amorphous-phase Ga2O3, O atom (bonded to 3 Ga; 3.49 Å from the defect) (the higher in coupling of 2 such) at interstitial H (charge -1; as H on metal; nearest metals Ga at 1.7 Å, Ga at 1.9 Å, Ga at 2.8 Å, Ga at 3.2 Å and Ga at 3.3 Å)
functional: DFT (r2SCAN)
remark: such values missed their lab check; a learned potential made the glass; usually not the lowest form at this charge
quadrupole coupling C_Q of ¹⁷O: 5.27 MHz
field-gradient asymmetry η: 0.84